Computed values

amorphous SiO2 terminated with 2.1 OSiMe3 and 2.1 OH per nm², C atom (in C7H6O; bonded to H, O and C, and to C of the surface) of reacted benzaldehyde (turned into C8H9O (with CH3 from the slab, on Si)), coverage 0.69 per nm² by HSE06 ΔSCF on r²SCAN+rVV10 geometries (remark: not checked against measurements; one small patch, and a learned potential made the glass; the surface is metastable, as it has a lower form; other products may be lower) -> core-level C 1s binding-energy shift (relative to C bonded to H, O and C in gaseous benzaldehyde) -1.71 eV
m-ZrO2, defect pair of F incorporated on the O sublattice and Sc incorporated on the Zr sublattice (F_O–Sc_Zr), charge +1, spin 1/2, on the O site with 3 Zr at a mean 2.09 Å, about C1 symmetry, nucleus: Zr with 7 O at 2.04 to 2.26 Å, 2.26 Å from the atom with the most spin by PBEsol on HSE06 geometries -> quadrupole coupling eQVzz/h of ⁹¹Zr -35.5 MHz, net spin on the atom (in its Voronoi cell) -0.011 electrons
fcc Pt, In–vacancy pair (In_Pt–Vac_Pt), in the lowest form on its migration path by PBEsol (remark: this method missed its lab check) -> lowest principal value of the elastic dipole (positive if it expands the crystal) -7.0 eV, middle principal value of the elastic dipole (positive if it expands the crystal) -4.8 eV, highest principal value of the elastic dipole (positive if it expands the crystal) -4.3 eV
monoclinic HfO2 (P21/c), Ca on Hf's site next to Ta on Hf's site, charge -2, spin 1/2, about C1 symmetry, nucleus: O with 3 Hf at 2.09 to 2.29 Å and 1 Ta at 2.26 Å, 2.26 Å from the atom with the most spin by HSE06 -> isotropic ¹⁷O hyperfine coupling a 0.02 MHz, axial ¹⁷O hyperfine coupling b (A∥ = a + 2b) -3.84 MHz, quadrupole coupling eQVzz/h of ¹⁷O -1.06 MHz, field-gradient asymmetry η 0.89, net spin on the atom (in its Voronoi cell) 0.040 electrons, net p spin on the atom (in its PAW sphere) 0.007 electrons
dissociation of adsorbed AlBrI3 into AlBrI2* and I* on Al-terminated ZrAl3(110) (D0₂₃ structure) by harmonic transition-state theory on RPBE//rev-vdW-DF2 (remark: no saddle, as the path falls straight to the products) -> log10 of the forward rate constant in s⁻¹ (200 °C) 8.7, log10 of the forward rate constant in s⁻¹ (300 °C) 9.5, log10 of the forward rate constant in s⁻¹ (400 °C) 10.0, log10 of the backward rate constant in s⁻¹ (300 °C, per site at unit coverages) -1.0
the reaction CH3CH2CH2CH* → CH3CH2CH2C* + H* on Al-terminated Ni2Al3(10-11) by rev-vdW-DF2 (remark: this method missed its lab check) -> activation barrier from the adsorbed reactant 1.33 eV
N2H4* dissociating to NH2NH* + H* on Ru(0001) at 1.9 chd/nm², 1.59 nm² cell, chd: 1,3-cyclohexadiene by harmonic transition-state theory on rev-vdW-DF2 (remark: this method missed its lab check on clean surfaces' barriers; any barrier to entering the layer is left out) -> log10 of the reaction probability per collision from the gas (300 °C, if the layer doesn't block it) 0.0
Si(100)-2×1 with both atoms of every dimer capped by a single H, reaction Si-H* + Ni(iPr-amd)2 → Si-Ni(iPr-amd)* + HiPr-amd (ligand exchange on a hydrogen-ended surface; iPr-amd = N,N'-diisopropylacetamidinato), 1.18 nm² cell by rev-vdW-DF2//r²SCAN+rVV10 (remark: not checked against measurements; a lower path may exist; a spin crossing wasn't calculated) -> overall barrier (largest rise from any state to a later one, desorption included) 1.30 eV